Computed values

* GaAl₂P₂Sb in Imm2: r2SCAN mass density 3.687 g/cm³, avg. NN distance rNN 2.434 Å, length of lattice vector a 4.031 Å, length of lattice vector b 4.031 Å, unit-cell edge length c 17.04 Å, average distance from the Sb site to its 4 nearest neighbors 2.597 Å
* GePtO₄ in P2/m: PBEsol calculated bandgap energy 0.46 eV